Calculated properties

At the rev-vdW-DF2 level, Ir_Mo in Mo(100) (site depth 3.0 Å) shows a vertical position of Ir above the clean surface's outermost atoms of -3.04 Å, an Ir displacement from the ideal lattice site of 0.01 Å, an Ir–Mo nearest-neighbour distance of 2.73 Å, a net Bader charge of Ir of -1.16 e and a largest host-lattice atomic displacement u_max of 0.21 Å.
At the LAK on r2SCAN geometries level, an O atom (bonded to 2 Ga; to 1 In and 2 Ga without the defect; 2.67 Å from the defect) at an O vacancy holding one H (charge -1; as H on metal; the missing O was bonded to 2 In and 1 Ga; nearest metals Ga at 1.6 Å, In at 2.4 Å, In at 2.5 Å, Ga at 3.2 Å and Ga at 3.4 Å) in amorphous In-Ga-O with In:Ga = 1:2 (remark: such values missed their lab check; a learned potential made the glass; metals trap two of the electrons, and in HSE06 such forms are almost never as stable as charge +1; includes a lasting rearrangement of the glass) shows a ¹⁷O quadrupolar coupling constant C_Q of -6.21 MHz.
At the RPBE-D3//r2SCAN+rVV10 level, NF3 adsorbed on hydroxylated bixbyite In2O3(111), with 3.4 bridging OH per nm² (coverage 0.56 per nm², intact) (remark: not checked against measurements; at best metastable, as a reacted form is lower in r2SCAN+rVV10) shows a binding energy to the surface (negative if bound) of -0.15 eV.
At the HSE06 ΔSCF on r2SCAN geometries level, a Ga atom (neighbours O at 1.88, 1.94, 1.96 and 2.11 Å; H at 1.59 Å; nearest metal Ga at 2.88 Å; 1.59 Å from the defect) at an O vacancy holding one H (charge -1; as H on metal; the missing O was bonded to 3 Ga; nearest metals Ga at 1.5 Å, Ga at 1.7 Å, Ga at 2.0 Å, Ga at 3.1 Å and Ga at 3.3 Å) in amorphous Ga2O3 (remark: not checked against measurements; a learned potential made the glass; metals trap two of the electrons; without the cell's charged background, about 0.2 eV higher per unit of positive charge) shows a ΔBE(Ga 2p) relative to the Ga mean in the defect-free film of -0.33 eV.
According to r2SCAN ΔSCF, a Cu interstitial defect next to substitutional C on the O site (Cu_i–C_O) in monoclinic HfO2 [P21/c] (charge -1, on the O site with 4 Hf at 2.14 to 2.25 Å, atom: Hf with 6 O at 2.10 to 2.38 Å, 1 C at 2.16 Å and 1 Cu at 2.57 Å, 2.2 Å from the defect) (remark: such values missed their lab check, which had only other elements; the frozen core may make Hf's shifts 10 to 20% too large) has a Hf 4f core-level shift relative to the perfect crystal of -1.23 eV, an initial-state term of ΔEB(Hf 4f) (defective minus perfect crystal) of -0.86 eV and a final-state contribution to the Hf 4f core-level shift relative to the perfect crystal of -0.37 eV.
According to DFT (r2SCAN), a Ga atom (bonded to 4 O; to 5 O without the defect; 3.38 Å from the defect) at an O vacancy (charge +2; the missing O was bonded to 1 Ga and 2 Zn; nearest metals Zn at 2.3 Å, Zn at 2.4 Å, Zn at 2.9 Å, Ga at 3.0 Å and Ga at 3.1 Å) in a-In–Ga–Zn–O with cation ratio In:Ga:Zn = 1:3:6 (remark: such values missed their lab check; a learned potential made the glass; includes a lasting rearrangement of the glass; the sign means little, as η is near 1) has a ⁷¹Ga C_Q of -21.9 MHz and an asymmetry parameter η of the electric field gradient tensor of 0.93.
At the DFT-PBEsol level, the band of the antisymmetric N-H stretch of weakly hydrogen-bonded NH2 bonded to Si (one mode per cell) at the reacting site after the step N-H* + SiMe3(NMe2) → N-SiMe3* + HNMe2 on amorphous Si3N4 with 4.3 NH2/nm² and 4.3 NH/nm² (computational cell 1.2 nm² in area) (remark: such values missed their lab check in r2SCAN+rVV10; one small patch, and a learned potential made the glass; the product may have lower forms) shows a harm. freq. of 3427 cm^-1.
At the PBEsol on HSE06 geometries level, a vacant Ga site next to substitutional Si on the Ga site (Va_Ga–Si_Ga) in zinc-blende GaP (charge +1, spin 3/2, about Cs symmetry, nucleus: P with 1 Si at 2.26 Å and 2 Ga at 2.40 Å, 3.87 Å from the atom with the most spin) (remark: the ground state is unsure; not a gapped ground state in this method) shows an integrated spin magnetization in the atom's Voronoi volume of 0.230 electrons.